DFT results

Task: estimate the Meep, on r2SCAN result for Ru5Sc2B4 [Pbam, No. 55].
Answer: wire-grid polarizer extinction ratio at 365 nm 43.2 dB and WGP transmittance at 365 nm 62 %

Q: What does Boltzmann equation in r2SCAN+U give for RhNiTeO6 [P42nm, No. 102] (remark: without scattering by spins)?
A: The ratio of the largest to the smallest principal lattice thermal conductivity at 300 K in r2SCAN with a Hubbard U correction is 1.38, the lattice thermal conductivity along the least conductive direction at 300 K (r2SCAN+U) is 25.46 W/m-K and the Tr(κph)/3 at 300 K from the phonon Boltzmann equation at the r2SCAN+U level is 28.66 W/m-K.

Task: estimate the Boltzmann equation in the hybrid HSE06 result for CrLaTeO6 [P-31c, No. 163] (remark: without scattering by spins).
Answer: highest-to-lowest directional ratio of lattice thermal conductivity κl at 300 K obtained by solving the BTE with HSE06 1.42, min. principal κL (300 K, BTE, HSE06) 6.51 W/m-K and κl,avg (HSE06, T = 300 K) 8.33 W/m-K

Q: What does DFT (r2SCAN) give for the (221) surface of A15 V3Ge [Pm-3n]?
A: The surface energy per unit area is 2.37 J m-2.

Task: estimate the DFT (r2SCAN) result for MgCdTe2 [I-42d].
Answer: D_calc 4.71 g/cm^3, E_hull (compound itself excluded from the hull) 2 meV atom⁻¹ and cohesion energy 2.64 eV atom⁻¹

Q: What does DFT (r2SCAN) give for a (102)-oriented surface of WLaBO6 [P21, No. 4]?
A: The surface energy per unit area is 0.82 J m-2.

Task: estimate the r2SCAN+rVV10 result for SnMgCu2Te4 [I-42m, No. 121].
Answer: max. AOFM for longitudinal acoustic waves 167.46 10⁻¹⁵ s³/kg, highest value of the Brillouin figure n⁷p²/(ρv) 2830 10⁻⁹ m² s/kg, mean refractive index change per unit pressure -36.67 10⁻³ per GPa and highest photoelastic stress coefficient 35.86 per TPa

Q: What does Meep, on r2SCAN give for ZnBa2Li [R3m, No. 160]?
A: The wire-grid polarizer extinction ratio at 365 nm is 0.5 dB and the WGP transmittance at 365 nm is 33 %.

Task: estimate the an optimally tuned hybrid with spin-orbit coupling result for HfSiO4 [I41/amd, No. 141].
Answer: calculated band gap 8.51 eV
As measured, HfSiO4 (amorphous) has a band gap of 6.0 eV.

Task: estimate the r2SCAN+rVV10 result for As4Te3S3 [P21/m].
Answer: magnetization M 0.00 μB/atom

Task: estimate the DFT (r2SCAN) result for Ta4Ra5O15 [P-3m1, No. 164].
Answer: bulk modulus 119 GPa

Task: estimate the DFT (r2SCAN) result for SnLi2TeO6 [Pnn2, No. 34].
Answer: bulk modulus 111 GPa

Task: estimate the r2SCAN+rVV10 result for a (10-10)-oriented surface of hexagonal InYO3 [P63cm, No. 185].
Answer: surface energy per unit area 1.41 J m-2

Q: What does r2SCAN+D4 give for GeAs4Se4 [P-3m1]?
A: The D_calc is 5.56 g/cm^3, the E_hull (compound itself excluded from the hull) is 78 meV atom⁻¹ and the density of states at the Fermi energy is 0.01 per eV per atom.

Task: estimate the r2SCAN+rVV10 result for a (113)-oriented surface of ZnCu2SiTe2Se2 [Fmm2, No. 42].
Answer: surface energy per unit area 0.55 J m-2

Task: estimate the Meep, on r2SCAN+rVV10 result for MgSc2O [R-3m, No. 166].
Answer: dense-line contrast of the mask 95.2 % and mask-induced best-focus difference between two pitches 18.7 nm